DFT results

- CoRh (space group #187), -1% equibiaxial strain in (0001): PBE net magnetic moment μ 1.26 μB/atom
- Ag$_{2}$BrH (space group #129): PBE+D3 electron band mass 0.42 m_0
- NbS$_{5}$Ta (space group #1): r2SCAN hole eff. mass (directional harmonic avg.) 1.770 m_0
- Ge$_{2}$PdRu (space group #31), -0.75% equibiaxial strain in (100): PET-OMat-S (machine-learned potential) strain-induced change in total energy 1.285 meV/atom, average of the two in-plane principal stresses (tension taken as positive) -1.713 GPa
- 2H-silver indium oxide, -1% equibiaxial strain in (0001): LDA (remark: doubtful: the differences between the cells may be largely numerical noise or rounding) electron band mass 0.30 m_0
- Au$_{3}$Cu$_{3}$Sn$_{2}$ (space group #187): LDA density of states N(E) averaged over approximately E$_{F}$ ± 0.2 eV 0.273 states/eV per atom
- ordered Co$_{2}$Hf$_{0.5}$Zr$_{0.5}$Si$_{2}$ (space group #65): PBEsol atomic volume 13.1 Å3/atom
- ordered ZrS$_{0.25}$Se$_{1.75}$, 2D form, strained +1.5% along both in-plane axes: HSE06@PBE VBM depth below vacuum 6.26 eV
- Br$_{8}$NiZn$_{3}$, 2D form: r2SCAN VBM depth below vacuum 7.09 eV
- ordered Hf$_{0.25}$Ti$_{0.75}$O$_{2}$ (space group #3), +2.25% equibiaxial strain in (001): PBE calculated bandgap energy 2.63 eV
- GeHf$_{3}$O$_{8}$ (space group #10): PBEsol heat of formation -3.13 eV atom⁻¹
- ordered Ta$_{0.5}$Nb$_{0.5}$P (space group #7), -1.5% equibiaxial strain in (001): SevenNet-0 (machine-learned potential) atomic volume 15.9 Å3/atom
- Cu2Cl3 (space group R-3c): SevenNet-l3i5 (machine-learned potential) (remark: without LO-TO splitting) highest phonon wavenumber at q = 0 (without LO–TO splitting) 229 cm⁻¹
- S$_{4}$TaW, 2D form, uniaxial ΔL/L$_{0}$ = +1.5% along the in-plane direction orthogonal to a shortest lattice vector: PBE (remark: without LO-TO splitting) highest phonon wavenumber at q = 0 (without LO–TO splitting) 392 cm⁻¹
- WTiV2Si4 (space group Pmm2), -0.75% biaxial strain in the (100) plane: MACE-MPA-0 (machine-learned potential) atomic volume 13.7 Å3/atom
- ordered Ba$_{0.5}$Sr$_{0.5}$ZrO$_{3}$ (space group #38): PBE (remark: doubtful: it includes the strain energy of another functional's geometry) heat of formation -3.26 eV atom⁻¹
- Cl$_{6}$SiZn, 2D form: r2SCAN electron band mass 2.56 m_0
- hcp cobalt: PBE net magnetic moment μ 1.57 μB/atom [experiment: saturation moment per atom = 1.72 μB (from saturation magnetisation)]
- CsF$_{3}$Hf (space group #221): PBE atomic volume 18.1 Å3/atom
- SSeW, 2D form, strained +2% along both in-plane axes: SevenNet-0 (machine-learned potential) lowest zone-centre optic mode frequency (negative when imaginary) 132.4 cm⁻¹
- ordered ScHf$_{2.5}$Zr$_{0.5}$N (space group #38), -1.5% equibiaxial strain in (100): PBEsol atomic volume 17.7 Å3/atom
- NaBiS$_{2}$ (sodium bismuth sulfide) (space group #70): r2SCAN+D3(BJ) atomic volume 22.9 Å3/atom
- BaAlBO3F2 (space group P-62c), +1.5% uniaxial strain along [0001]: PBEsol strain-induced change in total energy 0.134 meV/atom, σ (uniaxial, tension positive) 1.213 GPa
- fcc tin: rev-vdW-DF2 C$_{44}$ 14.28 GPa, Poisson's ratio (Voigt–Reuss–Hill average) 0.440 [experiment: Sn (I41/amd): Poisson's ratio = 0.33 (293 K, annealed)]